{"formula": "amorphous In-Ga oxide (In:Ga = 2:1)", "case": "12 O atoms (those within 4 Å of the defect) at interstitial H (charge -1; as H on metal; nearest metals In at 1.9 Å, In at 2.0 Å, In at 2.3 Å, Ga at 3.2 Å and In at 3.3 Å)", "xc": "DFT (r2SCAN)", "remark": "not checked against measurements; a learned potential made the glass; usually not the lowest form at this charge; without the cell's charged background, about 0.2 eV higher per unit of positive charge", "mean initial-state chemical shift in O 1s binding energy with respect to the same sites in the defect-free host [eV]": -0.26}
{"formula": "amorphous In-Zn mixed oxide with a molar In-to-Zn ratio of 1:1", "case": "13 O atoms (those within 4 Å of the defect) at interstitial H (charge -1; as H on metal; nearest metals In at 1.8 Å, Zn at 2.6 Å, In at 3.1 Å, Zn at 3.1 Å and Zn at 3.1 Å)", "xc": "DFT (r2SCAN)", "remark": "not checked against measurements; a learned potential made the glass; usually not the lowest form at this charge; without the cell's charged background, about 0.2 eV higher per unit of positive charge", "mean initial-state chemical shift in O 1s binding energy with respect to the same sites in the defect-free host [eV]": -0.11}